Computed values

With r2SCAN+rVV10, we obtain for a (210)-oriented surface of orthorhombic Rb₂GeCl₄ (space group Pnma, no. 62) a surface energy of 0.25 J/m2.

With r2SCAN+rVV10, we obtain for a (111)-oriented surface of cubic Cs₃LaF₆ (space group Ia3̄, no. 206) a surface energy of 0.26 J/m2.

Calculations on a (120)-oriented surface of orthorhombic CdZn₃O₄ (space group Pmn2₁, no. 31) with r2SCAN+rVV10 yield a surface energy of 1.25 J/m2.

Calculations on a (101̄0)-oriented surface of hexagonal Mo₂Tc₂C₃ (space group P6̄m2, no. 187) with r2SCAN yield a surface energy of 3.34 J/m2.

Calculations on a (100)-oriented surface of spinel cadmium aluminate with r2SCAN yield a surface energy of 1.45 J/m2.

With r2SCAN, we obtain for a (105)-oriented surface of tetragonal LuFe₂P₂ (space group I4/mmm, no. 139) (non-spin-polarized) a surface energy of 1.77 J/m2.

With r2SCAN, we obtain for a (101̄1)-oriented surface of rhombohedral V₉N₄ (space group R3̄m, no. 166) a surface energy of 2.34 J/m2.

Calculations on a (001)-oriented surface of orthorhombic TaAu₂ (space group Cmcm, no. 63) with r2SCAN yield a surface energy of 1.16 J/m2.